Simulation summary

Q: What does HSE give for Pd substituting for In (Pd$_{In}$) in alpha′-Ag$_{3}$In (substitution level 1/8)?
A: The mean density of states in a window of roughly ±0.4 eV centred on E$_{F}$ is 0.254 states/eV per atom.

Q: What does PBEsol+DMFT give for Fe substituting for Si (Fe$_{Si}$) (site 1 of 4) in 8H-silicon carbide (space group P6$_{3}$mc) (3.12% Fe substitution)?
A: The largest persistent d-electron local moment in the paramagnet is 0.108 μB and the max. d-shell μ$_{inst}$ is 1.520 μB.